rVV10 gives HfSnS4 in P-3m1, no. 164 (on the lattice of HfTiS4) a bulk modulus of 61 GPa.
MACE-MPA-0 (machine-learned potential) gives Fe2CrMn in Fm-3m, no. 225 a bulk modulus of 115 GPa.
r²SCAN gives CaNb2O6 in C2/m, no. 12 a bulk modulus of 103 GPa.
PET-OMat-S (machine-learned potential) gives Y5CoHg4 in P4/mmm, no. 123 a bulk modulus of 67 GPa.
SevenNet-0 (machine-learned potential) predicts that NbAu2Co in P4/mmm, no. 123 (remark: doubtful: it relaxed to a cell whose proportions differ from the given one's by over 8%) has a bulk modulus of 208 GPa.
PBEsol gives Hf2CrAg in P4/mmm, no. 123 a bulk modulus of 137 GPa.
PET-OMat-S (machine-learned potential) gives CrNiSn in F-43m, no. 216 (remark: not the ground state) a bulk modulus of 75 GPa.
PBEsol predicts that BaSeI in Immm has a bulk modulus of 20 GPa.
PET-OMat-S (machine-learned potential) gives Co4Pt5In in P4/mmm, no. 123 a bulk modulus of 179 GPa.
rVV10 gives AtBr2F in Cmc2_1, no. 36 a bulk modulus of 18 GPa.
PBEsol predicts that Mo3Rh4Co in Cmm2 has a bulk modulus of 281 GPa.
PBEsol gives InGa3Al2N6 in R3, no. 146 a bulk modulus of 182 GPa.